Computed values

[r2SCAN+rVV10] monoclinic chromium monosulfide: crystal cohesive energy = 4.30 eV atom⁻¹; vs experiment: CrS (phase not stated): cohesive energy 824 kJ/mol, or 4.27 eV per atom (heats of formation)